Computed values

Compound; Space group; System; Method; Result; expt.
CoGe2; Cmce; -; DFT (r2SCAN); resistivity ρ at 300 K 18 micro-ohm cm; CoGe2 (phase not stated): resistivity 35 μΩ cm
RbSmS2; R-3m; at 600 K; r2SCAN+rVV10; "cubic anharmonic force as a percentage of the harmonic force at classical thermal displacements 29; 100 × τ_4ph⁻¹/τ_total⁻¹ for heat-carrying modes 17; percent of lattice heat conduction due to interband phonon tunneling 6"; -
Gd2SCl4; C2/c; -; r2SCAN and HSE06; highest polar LO phonon frequency 326 cm-1; -
orthorhombic Cs2P3; Fmmm; free carriers (electrons); HSE06 with spin–orbit coupling; maximum power factor divided by relaxation time at 300 K with a Seebeck coefficient magnitude of at least 100 μV/K 8.8 ×10¹⁰ W/(m K² s); -